First-principles data

Within r2SCAN, CuNbNiRu in Pmmm, no. 47 is found to have an energy of formation of -0.17 eV/atom.